compound  functional  remark  thermochemical threshold at 0 K [eV]
gas-phase dissociative ionization e⁻ + Ru(allyl)Br → Ru(allyl) + Br⁺ + 2 e⁻  CCSD(T)//ωB97X-D3(BJ)  not checked against measurements  15.29
gas-phase negative ion formation via e⁻ + CoI₃ → CoI₂ + I⁻  PBE0-D3(BJ)//ωB97X-D3(BJ)  not checked against measurements  -1.95
the gas-phase dissociative electron attachment e⁻ + WOF2 → WF2⁻ + O  CCSD(T)//ωB97X-D3(BJ)  not checked against measurements; a ground state's spin is unsure  6.45
gas-phase dissociative ionization e⁻ + Co(CO)(NO)(SMe2) → Co(CO)(NO) + Me2S⁺ + 2 e⁻  r2SCAN-D4//ωB97X-D3(BJ)  not checked against measurements  9.88